## monoclinic Si$_{3}$CGe$_{2}$ (Cm), neutral Si-site vacancy (site 1 of 3), 36-atom cell
DFT-r2SCAN results
maximum change in position of a host atom: 0.442 Å

## cubic ScPdCuSn (F-43m), neutral interstitial H, 32-atom cell
DFT-r2SCAN results
maximum change in position of a host atom: 0.175 Å

## tetragonal Ag$_{3}$GaTe$_{4}$ (I-42m), neutral interstitial B, 32-atom cell
DFT-r2SCAN results
maximum change in position of a host atom: 1.968 Å

## orthorhombic Sc$_{2}$ZrNiCu$_{2}$Al$_{3}$ (Amm2), neutral interstitial C, 36-atom cell
DFT-r2SCAN results
maximum change in position of a host atom: 0.166 Å

## Ba2SrB2O6 (C2/m), neutral Li interstitial, 33-atom cell
DFT-r2SCAN results
maximum change in position of a host atom: 0.322 Å

## hexagonal Mg$_{15}$Si (P-6m2), neutral Si self-interstitial, 48-atom cell
DFT-r2SCAN results
maximum change in position of a host atom: 1.136 Å

## Ta3W (R-3m), neutral H interstitial, 32-atom cell
DFT-r2SCAN results
maximum change in position of a host atom: 0.059 Å

## trigonal Zr$_{6}$FeSi$_{2}$ (P31m), neutral Zr-site vacancy (14-fold site), 27-atom cell
DFT-r2SCAN results
maximum change in position of a host atom: 0.301 Å

## Ba2CuTeO6 (I4/mmm), neutral H at an interstitial site (H_i), simulation box of 30 atoms
DFT-PBEsol results
maximum change in position of a host atom: 0.363 Å

## orthorhombic magnesium telluride (Imm2), neutral interstitial O, under +0.5% of biaxial strain in the (110) plane, 32-atom cell
DFT-PBEsol results
maximum change in position of a host atom: 0.824 Å

## tetragonal Cs$_{2}$GeI$_{4}$ (I4/mmm), neutral I-site vacancy (next to 1 Ge), 35-atom cell
DFT-r2SCAN results
maximum change in position of a host atom: 0.361 Å

## rhombohedral KNa$_{2}$SbCl$_{6}$ (R3), neutral K self-interstitial, 30-atom cell
DFT-PBEsol results
maximum change in position of a host atom: 0.756 Å